DFT results

Within r2SCAN+rVV10, Ti impurity at the coincidence-matched Mo(110)/bilayer-graphene heterointerface (lowest-energy configuration, one solute atom per 1.12 nm² of interface, 16:22 surface-cell coincidence, in-plane rotation of 6.2°, in-plane strains of -0.1% and -2.6% in the graphene) (remark: an idealized interface, with no sites tried inside the graphene) is found to have a nearest C neighbour distance from the Ti solute of 2.42 Å, a nearest Mo neighbour distance from the Ti solute of 2.78 Å, a Bader charge on the Ti solute atom of 1.19 e, a magnetic moment of the Ti solute (Hirshfeld) of 0.00 μ_B and a Voronoi atomic volume of segregated Ti of 15.7 Å^3.